According to HSE06-D3(BJ) on r2SCAN+rVV10 geometries, an antiparallel bilayer of ZrS2 on H-MoTe2 midway between AbA BaC and AbA CbA stacking (sites lettered from the bottom, anions in capitals, strained to a common lattice) (remark: not checked against measurements; sensitive to the layer spacing, which this method didn't relax) has an energy relative to AbA BaC stacking of 13.12 meV per unit cell.

At the HSE06-D3(BJ) on r2SCAN+rVV10 geometries level, an antiparallel bilayer of CdI2-type ZnCl2 on H-MoTe2 in AbA CbA stacking (sites lettered from the bottom, anions in capitals, strained to a common lattice) (remark: not checked against measurements; sensitive to the layer spacing, which this method didn't relax) shows an energy relative to AbA BaC stacking of 8.22 meV per unit cell.

At the r2SCAN+rVV10 level, an antiparallel bilayer of SnS2 on H-MoTe2 with its upper layer shifted 7/12 of the cell's long diagonal from AbA AcB stacking (sites lettered from the bottom, anions in capitals, strained to a common lattice, AbA BaC is at 1/3) (remark: not checked against measurements) shows an energy relative to AbA BaC stacking of 18.60 meV per unit cell, an interlayer spacing between the facing atomic planes of 3.378 Å and an electrostatic potential step (vacuum above minus below) of -90.2 mV.

At the rev-vdW-DF2 level, an antiparallel bilayer of HfS2 on H-MoTe2 in AbA CbA stacking (sites lettered from the bottom, anions in capitals, strained to a common lattice) (remark: not checked against measurements; rough, as the gap is nearly or fully closed; sensitive to the choice of valence shells) shows an energy relative to AbA BaC stacking of -14.21 meV per unit cell and an interlayer spacing between the facing atomic planes of 3.156 Å.